{"compound": "monoclinic LaCa2SbO6", "space_group": "P21/c, no. 14", "method": "HISS+SOC", "computed minimum direct band gap [eV]": 6.735}
{"compound": "rhombohedral MgCaP2Se6", "space_group": "R3, no. 146", "system": "free-standing 2D crystal, 4-layer-thick film", "method": "r2SCAN+D3(BJ)", "computed minimum direct band gap [eV]": 2.475}
{"compound": "rhombohedral HgCa2I4", "space_group": "R-3m, no. 166", "method": "DFT-HSE06", "computed minimum direct band gap [eV]": 4.021, "direction-averaged hole mass mh (harmonic mean) [mₑ]": 3.719}
{"compound": "orthorhombic SnAu2Ba2(100) surface", "space_group": "Immm, no. 71", "system": "t_film = 4.8 Å", "method": "DFT-r2SCAN", "computed minimum direct band gap [eV]": 0.283}